Simulation summary

## reaction Rh(MeCp)(chd)* + O* → Rh(cyclo[C(CH2)CHCHCHCH])(chd)* + OH* on Rh(100), chd: 1,3-cyclohexadiene
r2SCAN+rVV10//rev-vdW-DF2 results
remark: the same calculation in rev-vdW-DF2 missed its lab check; an adsorbed state has a lower form, perhaps behind a barrier
activation barrier from the separately adsorbed reactants: 0.78 eV